## monoclinic RuIr5B4 [C2/m, #12]
r²SCAN results
imaginary part of the interband dielectric function at 3 eV: 14
imaginary part of the interband dielectric function at 5 eV: 11

## orthorhombic ScMn6Al6 [Imm2, #44]
r²SCAN results
d ln M/d ln V: 1.12
inverse volume compressibility: 90.9 GPa

## In4Bi [Cmce]
r²SCAN+rVV10 results
imaginary part of the interband dielectric function at 3 eV: 9.5
imaginary part of the interband dielectric function at 5 eV: 2.3

## tetragonal Hf4AlGe7 [I-4m2, #119]
r²SCAN results
average interband ε₂ between 800 and 2500 nm: 37

## tetragonal La2TiRh4As3 [P-4m2, #115]
r²SCAN results
(ρλ)_max (worst transport axis): 34.7 ×10⁻¹⁶ Ω m²

## orthorhombic Ba3Ca3Cr2N8 [P2_12_12_1, #19]
r²SCAN results
formation energy per atom: -1.12 eV/atom

## triclinic BaIrO4 [P-1, #2]
r²SCAN shifted to the HSE06 gap results
refractive index n (λ → ∞): 2.30
electronic dielectric constant: 5.28
n at 589 nm: 2.59
long-wavelength birefringence: 0.443
birefringence at 589 nm: 0.769
energy at which direct absorption first reaches 1 per micrometre: 1.81 eV

## monoclinic Tl3CrSb2Se6 [C2/m, #12]
r²SCAN+rVV10 results
energy separation between the spin-up and spin-down valence band maxima: 0.26 eV
fully spin-polarised energy range at the bottom of the conduction band: 0.24 eV

## orthorhombic Sr2MgSnS5 [Cmc2_1, #36]
r²SCAN results
⟨q_Bader⟩(Sr): 1.55 e
⟨q_Bader⟩(Mg): 1.69 e
⟨q_Bader⟩(Sn): 1.57 e
⟨q_Bader⟩(S): -1.27 e

## trigonal Pd2InTe3 [P-3m1, #164]
r²SCAN+rVV10 results
real permittivity ε′ at 633 nm: -11
imaginary part of the relative permittivity at 633 nm: 25

## hexagonal Zr2Ta3Ir [P6_3/mmc, #194]
r²SCAN results
avg. Bader vol. (Zr): 15.5 Å^3
avg. Bader vol. (Ta): 19.7 Å^3
avg. Bader vol. (Ir): 25.9 Å^3

## orthorhombic ScPt2Cu [Pmmm, #47]
r²SCAN results
avg. Bader vol. (Sc): 9.4 Å^3
avg. Bader vol. (Pt): 20.2 Å^3
avg. Bader vol. (Cu): 11.3 Å^3

## monoclinic K2AgNpCl8 [P2/m, #10]
r²SCAN+U results
calculated minimum direct band gap: 0.62 eV
calculated band gap in the presence of spin-orbit coupling: 0.40 eV

## monoclinic K3Hg2PtO6 [C2/m, #12]
r²SCAN results
density of states at the Fermi energy including spin-orbit interaction: 0.49 per eV per atom

## hexagonal Ni3Rh3Cu [P6_3/m, #176]
r²SCAN results
magnetization M: 0.86 Bohr magnetons per atom

## tetragonal TiMnNi2Pt2Al2 [P-4m2, #115]
r²SCAN results
imaginary part of the interband dielectric function at 3 eV: 14
imaginary part of the interband dielectric function at 5 eV: 8.4

## orthorhombic Zn2OF2 [Ibam, #72]
r²SCAN shifted to the HSE06 gap results
refractive index n (λ → ∞): 1.67
electronic dielectric constant: 2.79
n at 589 nm: 1.69
long-wavelength birefringence: 0.025
birefringence at 589 nm: 0.027
reciprocal dispersive power: 35

## Ce2AmN3 [Immm]
r²SCAN results
density of states at the Fermi energy including spin-orbit interaction: 1.28 per eV per atom

## monoclinic CsRbAsH [Cm, #8]
r²SCAN+rVV10 results
formation energy per atom: -0.44 eV/atom

## hexagonal Ba5Os2O9Br2 [P6_3/mmc, #194]
r²SCAN results
⟨q_Bader⟩(Ba): 1.60 e
⟨q_Bader⟩(Os): 2.20 e
⟨q_Bader⟩(O): -1.19 e
⟨q_Bader⟩(Br): -0.82 e

## monoclinic RbCuAsCl6 [C2, #5]
r²SCAN+rVV10 shifted to the HSE06 gap results
refractive index n (λ → ∞): 1.89
electronic dielectric constant: 3.56
n at 589 nm: 1.99
long-wavelength birefringence: 0.092
birefringence at 589 nm: 0.115
energy at which direct absorption first reaches 1 per micrometre: 2.21 eV

## monoclinic Ba3PdZn3 [C2/m, #12]
r²SCAN results
5p-projected electron count per Ba site in the occupied bands: 6.0
EF-referenced center of mass of the occupied Ba 5p partial DOS: -14.24 eV
4d-projected electron count per Pd site in the occupied bands: 9.7
EF-referenced center of mass of the occupied Pd 4d partial DOS: -2.95 eV
3d-projected electron count per Zn site in the occupied bands: 10
EF-referenced center of mass of the occupied Zn 3d partial DOS: -7.36 eV

## SrRhCu [Imma]
r²SCAN results
Sr-4d N(EF) per eV per Sr atom: 0.30
Rh-4d N(EF) per eV per Rh atom: 0.94
Cu-3d N(EF) per eV per Cu atom: 0.17

## trigonal Mg3BiSb [P3m1, #156]
r²SCAN+rVV10 results
pressure derivative of the band gap: 21.0 meV/GPa
calculated band gap volume deformation potential: -0.94 eV
calculated V(∂Eg^dir/∂V): -4.17 eV
inverse volume compressibility: 44.8 GPa